{"compound": "gas-phase dissociative electron attachment e⁻ + HfF2(NMe2) → HfF2⁻ + NMe2", "method": "PBE0-D3(BJ)//ωB97X-D3(BJ)", "remark": "not checked against measurements", "thermochemical threshold E_th(0 K) [eV]": 3.11}
{"compound": "process ZnCl(OH)(g) + e⁻ → Zn(OH)(g) + Cl⁺(g) + 2e⁻", "method": "B2GP-PLYP-D3(BJ)//ωB97X-D3(BJ)", "remark": "not checked against measurements", "thermochemical threshold E_th(0 K) [eV]": 17.29}
{"compound": "the gas-phase dissociative electron attachment e⁻ + IrCl(PF3) → IrCl + PF3⁻", "method": "ωB97M-V//ωB97X-D3(BJ)", "remark": "not checked against measurements", "thermochemical threshold E_th(0 K) [eV]": 2.61}
{"compound": "dissociative ionization of gas-phase SbH2 by electron impact to give SbH⁺ + H + 2e⁻", "method": "ωB97M-V//ωB97X-D3(BJ)", "remark": "not checked against measurements", "thermochemical threshold E_th(0 K) [eV]": 11.21}
{"compound": "gas-phase dissociative ionization e⁻ + MoOCl(NEtMe) → MoCl(NEtMe)⁺ (rearranged) + O + 2 e⁻", "method": "r²SCAN-D4//ωB97X-D3(BJ)", "remark": "not checked against measurements; a ground state's spin is unsure", "thermochemical threshold E_th(0 K) [eV]": 13.24}
{"compound": "gas-phase negative ion formation via e⁻ + CrF3 → CrF2 + F⁻", "method": "r²SCAN-D4//ωB97X-D3(BJ)", "remark": "not checked against measurements", "thermochemical threshold E_th(0 K) [eV]": 1.57}
{"compound": "gas-phase dissociative ionization e⁻ + Ru(Me-amd)2(CO) → Ru(Me-amd)2 + CO⁺ + 2 e⁻", "system": "Me-amd: N,N'-dimethylacetamidinato", "method": "B2GP-PLYP-D3(BJ)//ωB97X-D3(BJ)", "remark": "not checked against measurements", "thermochemical threshold E_th(0 K) [eV]": 15.99}
{"compound": "gas-phase ion-pair formation e⁻ + IrCp(CO)(py) → IrCp(py)⁻ (rearranged) + CO⁺ + e⁻", "system": "py: pyridine", "method": "r²SCAN-D4//ωB97X-D3(BJ)", "remark": "not checked against measurements", "thermochemical threshold E_th(0 K) [eV]": 15.22}